First-principles data

CaF5Ga (space group C2/c) by r2SCAN -> density ρ 3.48 g cm⁻³, formation energy with respect to competing phases -2 meV/atom, crystal binding energy relative to isolated atoms 4.81 eV atom⁻¹
BaSi(BO3)2 (space group R-3) by HSE06 -> calculated min. direct gap 6.74 eV, density ρ 4.26 g cm⁻³, formation energy with respect to competing phases 112 meV/atom